DFT results

YRuZn<sub>2</sub> (space group P2<sub>1</sub>/m) / r2SCAN / ΔE<sub>f</sub> -0.31 eV atom⁻¹
K<sub>4</sub>Mn<sub>3</sub>F<sub>10</sub> (space group I4/mmm) / r²SCAN+U / ΔE<sub>f</sub> -3.02 eV atom⁻¹
NbMnGa<sub>2</sub> (space group P4/mmm) / r2SCAN / ΔE<sub>f</sub> -0.32 eV atom⁻¹
Ba2NdIrO6 (space group Fm-3m) / r2SCAN / ΔE<sub>f</sub> -2.53 eV atom⁻¹
Na2CeUSe4 (space group P2/m) / r²SCAN+rVV10 / ΔE<sub>f</sub> -1.75 eV atom⁻¹
KCaAlF<sub>6</sub> (space group Imma) / r2SCAN / ΔE<sub>f</sub> -3.82 eV atom⁻¹
KTl<sub>2</sub>BiCl<sub>6</sub> (space group R3) / r²SCAN+rVV10 / ΔE<sub>f</sub> -1.44 eV atom⁻¹
CrTiGeO6 (space group #102) / r²SCAN+U / ΔE<sub>f</sub> -2.38 eV atom⁻¹
CaInVF6 (space group P312) / r²SCAN+U / ΔE<sub>f</sub> -3.18 eV atom⁻¹
face-centered cubic K / r2SCAN / ΔE<sub>f</sub> 0.00 eV atom⁻¹
Y<sub>10</sub>Au<sub>3</sub>As<sub>8</sub>O<sub>10</sub> (space group I4) / r2SCAN / ΔE<sub>f</sub> -2.48 eV atom⁻¹
Mg<sub>6</sub>ZnSb (space group Amm2) / r2SCAN / ΔE<sub>f</sub> -0.05 eV atom⁻¹